First-principles data

| crystal | space group | system | functional | remark | result |
|---|---|---|---|---|---|
| hexagonal La₂O₃ | P3̄m1, no. 164 | yttrium substitutional on lanthanum, charge -1, spin 1/2, about Cs symmetry, nucleus: La with 7 O at 2.31 to 2.76 Å, 3.95 Å from the atom with the most spin, mean of 2 alike | PBEsol on HSE06 geometries | hardly checked against measurements for such a metal; the defect's images may have set the spin's place; the orbital term is left out, and may be large; the isotropic part lacks core polarization | isotropic part of the ¹³⁹La hyperfine tensor 14.8 MHz; lanthanum-139 axial hyperfine parameter b (with A∥ = a + 2b) 0.35 MHz |
| clean amorphous Al₂O₃ surface | - | surface Al atom (bonded to 3 O, and to O of the adsorbate; 0.6 Å below the adsorbate-free surface's top heavy atom) beside reacted MeOH (split into CH3O (on Al) and H (on O)), θ = 0.90 nm⁻² | HSE06 ΔSCF on r2SCAN+rVV10 geometries | one small patch, and a learned potential made the glass; other products may be lower | binding energy offset of the aluminum 2p3/2 photoemission peak from the substrate's own peak 0.00 eV |
| HfZrO₄ | Pc, no. 7 | nitrogen–gallium complex (N_O–Ga_Hf), polar orthorhombic phase, Hf and Zr in alternate (001) planes, charge -1, spin 1/2, on the O site with 2 Hf and 1 Zr at a mean 2.11 Å, about C1 symmetry, nucleus: Ga with 1 N at 1.95 Å and 5 O at 2.00 to 2.15 Å, part of the defect, 1.95 Å from the atom with the most spin | DD-PBE0 on HSE06 geometries | this charge is never the stable one; the isotropic part lacks core polarization | ⁶⁹Ga isotropic hyperfine coupling -167 MHz; ⁶⁹Ga anisotropic hyperfine parameter b (A∥ = a + 2b) 2.62 MHz |
| reaction MoBr4(g) + Si3H8(g) → MoSi2(s) + SiBr4(g) + 4 H2(g) | - | - | ωB97M(2) with measured sublimation enthalpies and rev-vdW-DF2's formation energy of the solid | the same calculation in ωB97M-V missed its lab check | 298 K reaction enthalpy -4.98 eV |